{"compound": "tetragonal V2NiPd", "space_group": "P4/mmm, #123", "method": "DFT (r2SCAN)", "volume-normalised absorption cross-section of a small spherical particle in water over 400–700 nm [μm²/μm³]": 10, "volume-normalised absorption cross-section of a small spherical particle in water over 700–1350 nm [μm²/μm³]": 4.5}